DFT results

With DFT-PBEsol, we obtain for monoclinic In$_{6}$AlGaTe$_{7}$S (Cm) an E$_{mix}$ (ref. In$_{6}$Ga$_{2}$Te$_{7}$S and In$_{6}$Al$_{2}$Te$_{7}$S, both Amm2) of -1.945 meV atom⁻¹.